formula & symmetry & system & theory & remark & result & measured \\
\hline
orthorhombic ZrTa3Si4 & Cmc2_1, no. 36 & - & MACE-MPA-0 (machine-learned potential) & - & Voigt–Reuss–Hill shear modulus 95.51 GPa; VRH-averaged elastic modulus E 243.3 GPa; Hill-averaged Poisson ratio 0.274; polycrystalline longitudinal sound velocity 5.575 km s⁻¹; polycrystalline shear wave velocity 3.113 km s⁻¹; elastic Debye temperature θ_D 411.9 K & - \\
Pb4SSe3 & Imma & - & GGA-PBE & doubtful: the gap is so narrow that the bands may be inverted & harmonic average of the effective mass of holes over crystal directions 0.103 m_0 & - \\
cubic lithium chloride & F-43m, no. 216 & - & r²SCAN+D3(BJ) & - & D_calc 1.785 g/cm³; lattice parameter along the a axis 5.403 angstrom & LiCl (rock-salt, Fm-3m): density = 2.07 g/cm³ \\
CrWN2 & P-6m2 & -1.5% biaxial strain in the (0001) plane, other dimensions held & GGA-PBEsol & - & ⟨d_NN⟩ 2.067 angstrom; shortest center-to-vertex distance in the Cr coordination polyhedron 2.050 angstrom; longest center-to-vertex distance in the Cr coordination polyhedron 2.050 angstrom & - \\
rhombohedral Mg2AsI & R3m, no. 160 & - & SevenNet-l3i5+D3(BJ) (machine-learned potential) & - & volume 29.6 Å³/atom & - \\
LiFeO2 & P63mc & +1.5% biaxial strain in the (0001) plane & r2SCAN meta-GGA & not the ground state & calculated energy gap 0.80 eV & - \\
platinum ditelluride & - & atomically thin sheet & GGA-PBEsol & - & mean 2D Young's modulus 60.83 N/m & - \\
hexagonal lanthana & - & -1.5% biaxial strain in the (0001) plane & revPBE & - & ε_s 31.8 & unstrained La2O3 (P-3m1): static permittivity = 30 (approximate value) \\
trigonal AuYS2 & P3m1, no. 156 & - & GGA-PBEsol & - & calculated energy gap 0.00 eV & - \\
HfZrSe4 & - & atomically thin sheet & r2SCAN meta-GGA & - & E_vac − E_VBM 5.80 eV & - \\
tetragonal TaRuCoAl & P4mm, no. 99 & +1.5% biaxial strain in the (001) plane, other dimensions held & GGA-PBEsol & without LO-TO splitting & ω_max(Γ) 364 cm⁻¹ & - \\
ZrN & P63/mmc & -1.5% biaxial strain in the (0001) plane & CHGNet 0.3.0 (machine-learned potential) & without LO-TO splitting & ω_max(Γ) 486 cm⁻¹ & - \\
LiMg2Ag & Fm-3m & -0.75% uniaxial strain along [111] & GGA-PBE & - & volume 18.5 Å³/atom & - \\
orthorhombic PdCoSi2 & Pmc2_1, no. 26 & - & SevenNet-l3i5 (machine-learned potential) & - & min. optical phonon freq. at Γ (imag. as negative) 75.89 cm⁻¹ & - \\
rhombohedral AuLi5Cl6 & R3, no. 146 & - & PET-OMat-S (machine-learned potential) & without LO-TO splitting & ω_max(Γ) 372 cm⁻¹ & - \\
PbZnSSe & Pmm2 & - & GGA-PBEsol & doubtful & m_e* 0.42 m_0 & - \\